We ran PBEsol ΔSCF on r²SCAN+rVV10 geometries on a surface Co atom (bonded to H and 9 Co; level with the adsorbate-free surface's top heavy atom; one of 3 alike) beside reacted SiH2I2 (split into SiH (on Co), H (on Co) and 2 × I (on Co)) on uncovered (0001) face of cobalt (coverage 1.19 per nm²) (remark: its lab check passed, but had no case like this; other products may be lower; about the mean of a spin-split line) and found that its Co 2p3/2 binding energy shift relative to the substrate peak is -0.18 eV.
When a surface Co atom (bonded to 7 Si, and to Sn of the adsorbate; 0.3 Å below the adsorbate-free surface's top heavy atom) beside intact adsorbed Sn(NMe2)4 on clean Si-Co-Si trilayer-terminated CoSi2(111) (coverage 0.91 per nm²) is calculated with PBEsol ΔSCF on r²SCAN+rVV10 geometries (remark: its lab check passed, but had no case like this; partly dissociated, with a bond stretched by over 18%; at best metastable, as a reacted form is lower), the Co 2p3/2 binding energy shift relative to the substrate peak is -0.08 eV.